Simulation summary

crystal & symmetry & system & functional & remark & result & experiment \\
\hline
NiCuAl2 & P4/mmm & - & DFT-PBEsol & - & frequency of the lowest Γ-point optical mode (negative values denote imaginary frequencies) 152.5 cm^-1 & - \\
tetragonal GaBP₂ & No. 115 & - & DFT-PBEsol & - & Debye temperature derived from elastic moduli 618.8 K & - \\
cubic Na₂O & No. 225 & - & DFT-PBEsol & doubtful; without LO-TO splitting & highest Γ-point phonon frequency 282 cm^-1 & - \\
tetragonal NiAgRu₂ & No. 123 & - & DFT-r2SCAN & - & cell volume per atom 13.6 Å3/atom & - \\
GeC & R-3m & -1.2% biaxial strain in the (0001) plane & GFN1-xTB (tight binding) & - & total energy per atom referenced to zero strain 4.052 meV per atom; mean in-plane normal stress in the tension-positive convention -4.287 GPa & - \\
hexagonal close-packed Li & - & - & MEAM (force field) & - & bulk modulus 14 GPa & Li (Im-3m): bulk modulus = 11.556 GPa (isothermal, piston-cylinder compression) \\
cubic Pb₂Si & No. 225 & - & DFT-PBEsol & - & density of electronic states g(E) within roughly 0.2 eV on either side of the Fermi level 0.419 states/eV per atom; Fermi-surface average of vF 7.940 10⁵ m/s & - \\
A15 Ti₃Pt & - & - & DFT-r2SCAN & - & E_form -0.70 eV atom⁻¹ & - \\